orthorhombic ordered InAs$_{0.25}$Sb$_{0.75}$ (Pmm2, #25) (under biaxial strain of +2% in the (001) plane) was studied in hybrid DFT (HSE06), where its strain-induced change in total energy equals 6.192 meV per atom and its average in-plane stress (tensile positive) equals 1.237 GPa.